Simulation summary

CuZnO2 (P3m1) by rVV10 → net magnetization 0.00 μB/atom
cubic ordered EuHg₀.₅Cd₀.₅ (Fm-3m), constrained to the Eu₂HgIn lattice by PBE → net magnetization 3.53 μB/atom
hexagonal barium iron tungsten oxide (Ba₃Fe₂WO₉) (P6₃mc) by PBE+U → net magnetization 0.00 μB/atom
orthorhombic sodium rhodium vanadium oxide (NaRhVO₄) (Pnma) by r2SCAN → net magnetization 0.00 μB/atom
monoclinic vanadium tin sulfide (VSnS₄) (P2/m), +3% (100) biaxial strain by LDA → net magnetization 0.12 μB/atom
orthorhombic Cd₂MnSeTe₂ (Imm2), -3% (001) biaxial strain by HSE06 → net magnetization 0.83 μB/atom
tetragonal hafnium titanium cobalt silicide (HfTiCoSi₂) (I-4m2) by SCAN → net magnetization 0.34 μB/atom
tetragonal strontium nickel manganese arsenide (SrNiMnAs₂) (I-4m2) by PBEsol → net magnetization 0.58 μB/atom
orthorhombic Ru-Co-Pt-Ag compound RuCoPtAg (Pmmm) by LDA (VWN) → net magnetization 0.69 μB/atom
tetragonal copper iron oxide (Cu₆FeO₄) (P4₂/nmc) by r2SCAN → net magnetization 0.37 μB/atom
monoclinic CrNaP₂S₇ (C2), +1.2% (001) biaxial strain by PBE → net magnetization 0.27 μB/atom
CsK3Mn2F12 (P-4m2) by r2SCAN → net magnetization 0.33 μB/atom